Task: estimate the GGA-PBE result for Ba2ZnV2O8 (space group P21/c).
Answer: lattice constant a 8.069 Å, lattice constant b 16.352 Å and lattice constant c 6.205 Å

Task: estimate the BEEF-vdW result for B2 TlBr.
Answer: isotropic shear modulus 7.28 GPa, isotropic Young's modulus 19.0 GPa, isotropic Poisson's ratio 0.304, elastic constant C11 32.3 GPa, elastic constant C12 8.0 GPa and elastic constant C13 8.0 GPa
When it is measured, the shear modulus is 8.7 GPa, the Young's modulus is 24 GPa, the Poisson's ratio is 0.324 (CsCl type, single crystal, 293 K, Hill average of single-crystal constants, ultrasonic pulse), the C11 is 37.6 GPa (cubic, single crystal, 298 K) and the C12 is 14.8 GPa (single crystal, 293 K, ultrasonic).